| crystal | symmetry | case | method | result |
|---|---|---|---|---|
| H4NI phase III | - | I-site S, 1-in-8 replacement | r2SCAN+rVV10 | total spin magnetic moment of the cell 1 μ_B; largest local magnetic moment (spin contribution) 0.506 μ_B |
| Rh4Cu5 | I4/mmm, no. 139 | - | r2SCAN meta-GGA | lattice parameter along the a axis 7.870 Å; unit-cell edge length c 3.684 Å; volumetric mass density 10.62 g/cm³; average nearest-neighbor distance 2.588 Å; average bond length from Cu to its 12 closest atoms 2.613 Å |
| HfW3C4 | C2/m, no. 12 | (010)-oriented surface, 7.8 Å thick | HSE06 hybrid DFT | calculated band gap E_g 0.00 eV |
| La4AuBr5 | C2/m, no. 12 | - | HSEsol | DOS within ~0.2 eV of E_F 0.348 states/eV per atom |